First-principles data

Ag<sub>2</sub>EuTe<sub>2</sub> [No. 164] | r2SCAN+rVV10 | field gradient Vzz (Te): 1.26 ×10²¹ V/m² | field gradient's asymmetry (Te): 0.00
MgBaRb<sub>2</sub>Br<sub>6</sub> [No. 14] | r2SCAN+rVV10 | field gradient Vzz (Rb): -1.90 ×10²¹ V/m² | field gradient's asymmetry (Rb): 0.17 | quadrupole coupling size (Rb): 6.15 MHz | highest NQR line (Rb): 3.09 MHz | field gradient Vzz (Ba): 1.24 ×10²¹ V/m² | field gradient's asymmetry (Ba): 0.13
Zr6CuAl2 [P-62m] | r2SCAN | field gradient Vzz (Cu): 6.88 ×10²¹ V/m² | field gradient's asymmetry (Cu): 0.00 | quadrupole coupling size (Cu): 36.6 MHz | highest NQR line (Cu): 18.3 MHz | field gradient Vzz (Al): 3.18 ×10²¹ V/m² | field gradient's asymmetry (Al): 0.00
Ag<sub>2</sub>Po (silver polonide) [No. 14] | r2SCAN | field gradient Vzz (Po): 17.9 ×10²¹ V/m² | field gradient's asymmetry (Po): 0.53
V<sub>2</sub>AgNaO<sub>4</sub>F<sub>4</sub> [No. 13] | r2SCAN | field gradient Vzz (V): -1.89 ×10²¹ V/m² | field gradient's asymmetry (V): 0.78 | quadrupole coupling size (V): 2.38 MHz | highest NQR line (V): 0.476 MHz
PuKO<sub>2</sub> [No. 166] | r2SCAN+U | field gradient Vzz (K): -2.71 ×10²¹ V/m² | field gradient's asymmetry (K): 0.03 | quadrupole coupling size (K): 3.95 MHz | highest NQR line (K): 1.97 MHz | field gradient Vzz (O): 0.65 ×10²¹ V/m² | field gradient's asymmetry (O): 0.77
CuRh<sub>2</sub>Ti [No. 123] | r2SCAN | field gradient Vzz (Cu): -2.26 ×10²¹ V/m² | field gradient's asymmetry (Cu): 0.00 | quadrupole coupling size (Cu): 12.0 MHz | highest NQR line (Cu): 6.02 MHz
CaHfAs<sub>2</sub>O<sub>8</sub> [No. 12] | r2SCAN | field gradient Vzz (Ca): -3.97 ×10²¹ V/m² | field gradient's asymmetry (Ca): 0.84 | quadrupole coupling size (Ca): 3.92 MHz | highest NQR line (Ca): 0.777 MHz | field gradient Vzz (Hf): -19.1 ×10²¹ V/m² | field gradient's asymmetry (Hf): 0.36
BaCaPt2 [P-6m2] | r2SCAN | field gradient Vzz (Ba): 10.0 ×10²¹ V/m² | field gradient's asymmetry (Ba): 0.00 | quadrupole coupling size (Ba): 57.2 MHz | highest NQR line (Ba): 28.6 MHz | field gradient Vzz (Ca): 2.70 ×10²¹ V/m² | field gradient's asymmetry (Ca): 0.00
Ga<sub>2</sub>AuY<sub>5</sub> [No. 140] | r2SCAN | field gradient Vzz (Ga): 3.56 ×10²¹ V/m² | field gradient's asymmetry (Ga): 0.67 | quadrupole coupling size (Ga): 14.7 MHz | highest NQR line (Ga): 7.89 MHz
CoCd<sub>2</sub>Br<sub>6</sub> [No. 162] | r2SCAN+U+rVV10 | field gradient Vzz (Br): -4.51 ×10²¹ V/m² | field gradient's asymmetry (Br): 0.78 | quadrupole coupling size (Br): 33.7 MHz | highest NQR line (Br): 18.5 MHz
FeBaF<sub>4</sub> [No. 36] | r2SCAN+U | field gradient Vzz (Ba): 12.9 ×10²¹ V/m² | field gradient's asymmetry (Ba): 0.45 | quadrupole coupling size (Ba): 73.8 MHz | highest NQR line (Ba): 38.1 MHz | field gradient Vzz (Fe): 17.3 ×10²¹ V/m² | field gradient's asymmetry (Fe): 0.12